Computed values

Task: estimate the rev-vdW-DF2 result for Ti5Cu3Ga2 in P3m1.
Answer: total magnetic moment per atom 0.04 μ_B/atom

Q: What does r2SCAN meta-GGA give for Rb2CoF6 in Fm-3m (-2.4% uniaxial strain along [001])?
A: The total magnetic moment per atom is 0.56 μ_B/atom.

Task: estimate the r2SCAN meta-GGA result for MoNi7 in Fm-3m (-3% equibiaxial strain in (001)).
Answer: total magnetic moment per atom 0.28 μ_B/atom

Q: What does HSE06 hybrid DFT give for CsCrTe2 in R3m (+1% biaxial (0001) strain at constant perpendicular cell length)?
A: The total magnetic moment per atom is 0.75 μ_B/atom.

Task: estimate the DFT (PBEsol) result for Fe3Pt2Pd3 in P-4m2 (+4.5% biaxial strain in the (001) plane).
Answer: total magnetic moment per atom 1.33 μ_B/atom

Q: What does r2SCAN+rVV10 give for Fe3Pt12Cu in P4/mmm (remark: not the ground state)?
A: The total magnetic moment per atom is 0.85 μ_B/atom.

Q: What does DFT (PBEsol) give for CrHfF6 in I4/mmm (at a pressure of 3 GPa)?
A: The total magnetic moment per atom is 0.50 μ_B/atom.

Q: What does PBEsol+SOC give for Ba2RuZnO6 in Fm-3m (remark: not the ground state)?
A: The total magnetic moment per atom is 0.20 μ_B/atom.

Q: What does optB86b-vdW give for Rh2CoPb in I4/mmm?
A: The total magnetic moment per atom is 0.53 μ_B/atom.

Q: What does r2SCAN meta-GGA give for MnPtCo3Ni3 in Amm2 (+1.5% equibiaxial strain in (010))?
A: The total magnetic moment per atom is 1.46 μ_B/atom.

Task: estimate the rMS-RPBEl result for TaMn2Ga in P4/mmm.
Answer: total magnetic moment per atom 0.55 μ_B/atom

Task: estimate the DFT (PBEsol) result for Fe4Pd4Pt5 in I4/m (on the lattice of Fe4Pd4Ni5).
Answer: total magnetic moment per atom 1.06 μ_B/atom